First-principles data

[r²SCAN+rVV10] Cu2WTe4 (P-42m): net magnetic moment μ = 0.0 Bohr magnetons per atom
[r²SCAN, for the best-conducting or the mean polarisation] Cu4NaS4 (P-3m1): energy ħω_pl of the lowest plasma resonance (highest-conductivity or mean polarisation) = 1.52 eV
[DFT (PBEsol)] Ni2YSiP (I4mm): resistivity of a square wire of width 8 nm at 300 K = 17.4 μΩ·cm
[r²SCAN+D4, averaged at 300 K] AgHg2AlSe4 (I-42m): average hole effective mass = 1.15 m₀
[DFT (PBE)] Zr3CON (Imm2): V/N = 13 Å³/atom
[r²SCAN+rVV10] Mo2Tl2O7 (Cmce): crystal density = 6.16 g/cm3, energy relative to competing phases = 25 meV atom⁻¹, cohesive energy per atom = 5.16 eV per atom
[r²SCAN+rVV10] AgAuI2 (I-42d): E_form = 0.0 eV per atom
[DFT (PBE)] magnesium nitride chloride (R-3m): E_form = -1.2 eV per atom
[HSE06 hybrid DFT] MgYLiAs2 (P3m1): V/N = 22 Å³/atom
[phonons alone in r²SCAN, at 300 K] Sc2AsCl2 (P-3m1): electronic mean free path ℓ at T = 300 K calculated with r²SCAN = 8.2 nm
[r²SCAN, from the Fermi surface] ScNbNi2P2 (P21/m): directionally averaged Drude plasma energy = 1.72 eV
[r2SCAN meta-GGA] Hf2Zr2S3 (P-3m1): net magnetic moment μ = 0.0 Bohr magnetons per atom
[r2SCAN meta-GGA] Th2Ac2O6Te (Cmcm): minimum energy separation to the next conduction band for states near the CBM = 0.00 eV, minimum splitting between the top two valence bands near the VBM = 0.00 eV, abs(E_c↑ − E_c↓) = 0.00 eV, depth of the highest opposite-spin valence state below the valence band maximum = 0.00 eV
[r2SCAN meta-GGA] Hg2Sm (P6/mmm) (remark: 4f moments left out; the magnetic order is undecided): net magnetic moment μ = 0.1 Bohr magnetons per atom
[r2SCAN meta-GGA] AlZnNiSc (F-43m): electrical resistivity due to phonon scattering at 300 K in the direction of highest conductivity, calculated with r²SCAN = 24.61 μΩ·cm, ρ_max/ρ_min over crystal directions in r2SCAN = 1, phonon-limited resistivity at 77 K from the Ziman formula (r2SCAN) = 4.23 μΩ·cm, temperature coefficient of the phonon-limited resistivity at 300 K in r2SCAN = 0.36 % per K, Drude mean free time of electrons at 300 K from the r2SCAN functional = 11.5 fs, r2SCAN plasma frequency = 4.16 eV
[HSE06 hybrid DFT] ZnLi2O2 (P-4m2): calculated min. direct gap = 4.44 eV, crystal density = 3.91 g/cm3, energy relative to competing phases = 89 meV atom⁻¹